Computed values

When yttrium zinc nickel germanide (YZnNiGe2) [#119] is calculated with DFT (r2SCAN), the formation energy is -0.60 eV atom⁻¹.
When intermetallic Mg2CoSn (11-20) [#194] (8.8-Å-thick slab) is calculated with hybrid DFT (HSE06), the DOS near EF (about ±0.2 eV) is 0.476 states/eV per atom.
We ran DFT (PBEsol) on the neutral point defect Na(i) in sodium lanthanum chloride (Na3LaCl6) [#148] (calculated in a cell of 30 atoms) (remark: doubtful: the moment doesn't fit the electron count, so bands are partly filled on this k-mesh) and found that its total spin magnetic moment of the cell is 0.875 μB and its maximum site-projected spin moment is 0.225 μB.
We ran WC on the point defect Hg(Ga) (next to 8 Ga and 4 La) in intermetallic LaScGa6 [#123] (1-in-24 replacement) and found that its DOS near EF (about ±0.4 eV) is 0.462 states/eV per atom.
When barium yttrium platinum phosphide (BaYPt2P2) [#164] is calculated with DFT (PBEsol), the mean atomic volume is 20.9 Å3/atom.
When a neutral Ta interstitial in Hf3TaSe8 [P-3m1] (36-atom cell, from the pure elements) is calculated with r²SCAN+D3(BJ), the formation energy E_f is 1.19 eV.
When intermetallic CeCd3 [#139] is calculated with DFT (LDA), the magnetization M is 0.20 μ_B/atom.
When a two-dimensional crystal of BiSb3SeTe5 [#8] (2L) is calculated with r²SCAN+D3(BJ), the ⟨dNN⟩ is 2.940 Å, the distance between the outermost atomic planes is 17.83 Å and the average interlayer distance d is 10.33 Å.
When lithium rhenium iodide (Li2ReI6) [#162] is calculated with PBEsol+SOC (remark: not the ground state), the maximum site-projected spin moment is 2.080 μB and the largest orbital moment magnitude on any atom is 0.069 μB.
When ordered Mg0.25Hg0.75S [#215] is calculated with DFT (PBEsol), the mean atomic volume is 24.7 Å3/atom.
We ran hybrid DFT (HSE06) on the (100) surface of Rb2NiH4 [I4/mmm] (11.7 Å film) and found that its VBM depth below vacuum is 4.38 eV.
When B2 ruthenium aluminide is calculated with SCAN+rVV10, the DOS near EF (about ±0.4 eV) is 0.730 states/eV per atom.
When ordered W0.8Mo0.2Si2 (1 0 0) [#12] (8.3-Å-thick slab) is calculated with DFT (r2SCAN), the surface energy σ is 2.58 J/m2.
When the (1 0 0) surface plane of palladium indium antimonide (Pd7InSb2) [#139] (8.0-Å-thick slab) is calculated with DFT (r2SCAN), the ⟨dNN⟩ is 2.648 Å, the film thickness t from the outermost nuclear positions is 6.229 Å and the shortest nearest-neighbor distance is 2.561 Å.
We ran N12 on the point defect Sb(As) in nickel arsenide (Ni5As) [#12] (1-in-6 replacement) and found that its DOS near EF (about ±0.4 eV) is 1.291 states/eV per atom.
We ran WC on the (10-10) surface plane of yttrium ruthenium gallium germanide (Y3RuGa3Ge2) [#189] (11.9-Å-thick slab) (remark: doubtful: it includes the strain energy of another functional's geometry) and found that its surface energy σ is 1.36 J/m2.
We ran DFT (LDA) on the point defect Al(Si) (site 4 of 4) in Sn3Si4Ge7 [#44] (1-in-8 replacement) (remark: doubtful: it includes the strain energy of another functional's geometry) and found that its substitution energy is 0.10 eV.
We ran DFT (r2SCAN) on the (11-20) surface plane of lanthanum zinc nitride (La3ZnN) [#167] (10.6-Å-thick slab) and found that its DOS near EF (about ±0.2 eV) is 0.763 states/eV per atom.
We ran r²SCAN+SOC on a neutral Bi vacancy in Ba4BiSe2 [I41/amd] (28-atom cell, from the pure elements) and found that its formation energy E_f is 3.80 eV.
We ran DFT (PBEsol) on the (11-20) surface of MgO [P63mc] (6.5 Å film) and found that its surface energy σ is 1.41 J/m2. In experiments on MgO (Fm-3m), the mean surface energy is 1 J/m² (298 K, in vacuum).
When the (1 0 0) surface plane of magnesium copper zinc selenide (MgCuZn2Se4) [#121] (8.4-Å-thick slab) is calculated with hybrid DFT (HSE06), the E_vac − EF is 3.67 eV.
We ran DFT (r2SCAN) on the point defect Ni(Pt) (site 2 of 4) in intermetallic Zr2Pt9Sn [#123] (1-in-18 replacement) and found that its substitution energy is 0.80 eV.
We ran DFT (r2SCAN) on yttrium nickel phosphide (YNi4P2) [#136] and found that its a is 7.065 Å, its c lattice constant is 3.567 Å, its mass per unit volume is 7.192 g/cm3, its ⟨dNN⟩ is 2.362 Å and its shortest nearest-neighbor distance is 2.291 Å.
When rock-salt strontium polonide (0 0 1) (16.9-Å-thick slab) is calculated with hybrid DFT (HSE06), the calculated band-gap energy is 2.38 eV.
We ran DFT (PBEsol) on a neutral C interstitial in Sn2Ge3C [Cm] (30-atom cell, from the pure elements) and found that its formation energy E_f is 1.46 eV.
We ran PET-OMat-S+D3(BJ) (machine-learned potential) on the point defect Br(I) (site 2 of 3) in ZrI2Cl [#38] (1-in-16 replacement) and found that its substitution energy is -0.48 eV.
When the neutral point defect V(Na) in rubidium sodium copper phosphide (RbNa2Cu3P2) [#166] (32-atom supercell, referenced to the pure elements) is calculated with DFT (PBEsol), the formation energy E_f is 1.59 eV.
We ran DFT (LDA) on the point defect Pd(Pt) in intermetallic Sr5PtAg2 [#2] (1-in-4 replacement) (remark: doubtful: it includes the strain energy of another functional's geometry) and found that its substitution energy is 0.51 eV.
We ran DFT (PBEsol) on the point defect Cl(F) in cesium calcium manganese fluoride (Cs2CaMnF6) [#225] (1-in-18 replacement) and found that its total spin magnetic moment of the cell is 15 μB and its maximum site-projected spin moment is 4.379 μB.
We ran vdW-DF3-opt2 on the point defect Al(Mg) in intermetallic Mg2NiCu3 [#166] (1-in-8 replacement) (remark: doubtful: it includes the strain energy of another functional's geometry) and found that its substitution energy is 0.00 eV.
We ran HSE06+D3(BJ) on GeSeTe [#12] and found that its calculated band-gap energy is 0.00 eV.
When intermetallic IrCo7Ni2 (1 0 0) [#12] (12.5-Å-thick slab) is calculated with DFT (r2SCAN), the magnetization M is 1.49 μ_B/atom.